formula & system & functional & remark & ΔΔE_TS (covered − clean, each vs. gas phase) [eV] \\
\hline
the reaction CH3CH2OH* → CH3CHOH* + H* on Ru(0001) precovered with 1.3 dmpd per nm² & 1.59 nm² cell, dmpd: 2,4-dimethylpentadienyl & optB88-vdW//rev-vdW-DF2 & the same calculation in rev-vdW-DF2 missed its lab check on clean surfaces' barriers; the clean surface's cell may differ in width & 0.16 \\
dissociation of adsorbed MoCl5 into adsorbed MoCl4 and Cl on B-precovered Mo(321) (16.2 B atoms per nm²) & lateral cell area: 1.11 nm² & RPBE//rev-vdW-DF2 & the search may have missed a lower arrangement of the layer; the clean surface was searched harder than the layer; the clean surface's value is doubtful & 2.88 \\